Calculations on holes in PbTi3O7 (space group P21/m) with r2SCAN+SOC yield a max. power factor/τ (T = 300 K) of 11 ×10¹⁰ W/(m K² s), a max. power factor/τ (T = 600 K) of 20 ×10¹⁰ W/(m K² s) and a max. power factor/τ (T = 900 K) of 24 ×10¹⁰ W/(m K² s).